First-principles data

1. CaMgH$_{4}$ (I4$_{1}$md, #109): PBEsol (remark: doubtful: the cell and its end members may not have kept one structure) mixing energy relative to MgH$_{2}$ and CaH$_{2}$ in the P42/mnm structure 16.64 meV atom⁻¹